Calculated properties

1. amorphous InGaZnO4 (cooled at 3 K/ps), Zn atom (bonded to 4 O; 3.28 Å from the defect) at an O vacancy holding two H (charge +2; as one H on metal and a hydroxyl; the missing O was bonded to 2 In and 1 Zn; nearest metals In at 2.1 Å, Zn at 2.1 Å, In at 2.2 Å, Ga at 2.9 Å and Zn at 3.4 Å): DFT (r2SCAN) (remark: not checked against measurements; a learned potential made the glass; without the cell's charged background, about 0.2 eV higher per unit of positive charge; with the core hole its sign may differ) initial-state Zn 1s core-level binding energy shift relative to the Zn average in the defect-free film -0.11 eV, initial-state Zn 1s core-level binding energy shift relative to the same atom in the defect-free structure 0.02 eV